Calculated properties

Within a mean-field microkinetic model on r2SCAN+rVV10//rev-vdW-DF2 (worse than guessing on published processes), thermal atomic layer deposition of RuAl from Ru3(CO)12 followed by Al(CH3)3 on the Al-terminated RuAl(100) surface (doses: 10 Pa for 2 s then 100 Pa for 10 s, with 5 s purges) (remark: this model missed its lab check; growth from the precursor alone may be false; the model has no sink for the precursor's carbon, so any that stays limits growth; no growth of RuAl, with solid C favoured; that may be false, as this functional puts deposition too far uphill; the co-reactant alone keeps depositing its own metal) is found to have a net areal density of Ru atoms added per cycle at 400 °C of 0.0051 atoms/nm².
Within a mean-field microkinetic model on optB88-vdW//rev-vdW-DF2 (worse than guessing on published processes), thermal ALD of Ru on Ru(0001) from Ru(EtCp)(dmpd), then N2O (doses: 10 Pa for 2 s then 100 Pa for 10 s, with 5 s purges, dmpd: 2,4-dimethylpentadienyl) (remark: this model missed its lab check; the model has no sink for the precursor's carbon, so any that stays limits growth; self-limited growth, with solid C favoured) is found to have a net areal density of Ru atoms added per cycle at 300 °C of 0.37 atoms/nm².